We ran r2SCAN+rVV10 on the band of the bend of SiH bonded to Ge and two Si (mixed with the bend of SiH bonded to three Si; 2 modes per cell) at the reacting site after the step Cl* + H* → HCl(g) (at two bonded surface atoms (Si-Cl and Ge-H)) on otherwise hydrogen-terminated Si(110) surface (1.3 nm² supercell) (remark: the product may have lower forms) and found that its weight of the assigned motion in the band is 69 %.
We ran r2SCAN+rVV10 on the band of the skeletal bend at Hf bonded to three Cl and two O (mixed with the torsion of OH bonded to Si; Hf-O stretch of OH bonded to two Hf; one mode per cell) at the reacting site after the step Hf-O-H* + HfCl4 → Hf-O-HfCl3* + HCl (earlier: HfCl4 binds at O-H and loses Cl as HCl, then H2O replaces the grafted group's Cl with OH, releasing HCl (three times)) on Q³ α-cristobalite SiO<sub>2</sub>(101) surface (4.9 SiOH nm⁻²) (1.6 nm² supercell) (remark: the product may have lower forms) and found that its weight of the assigned motion in the band is 25 %.
When the band of the scissor of NH2 bonded to Si (mixed with the antisymmetric deformation of CH3 bonded to N; one mode per cell) at the reacting site after the step N-H* + SiMe2(NMe2)2 → N-SiMe(NMe2)2* + CH4 on β-Si3N4(0001) with 6.0 NH2 and 6.0 NH per nm² (1.5 nm² cell) is calculated with r2SCAN+rVV10 (remark: the product may have lower forms), the weight of the assigned motion in the band is 67 %.
When the band of the skeletal bend at Hf bonded to three Cl and two O (mixed with the antisymmetric Hf-O stretch of O bonded to four Hf; antisymmetric Hf-O stretch of O bonded to three Hf; the lower in wavenumber of 2 such; one mode per cell) at the reacting site after the step HfCl4 → HfCl3* + Cl* on clean (-111) facet of m-HfO<sub>2</sub> (1.3 nm² supercell) is calculated with r2SCAN+rVV10 (remark: the product may have lower forms; less sure, as it couples to atoms that were held), the weight of the assigned motion in the band is 31 %.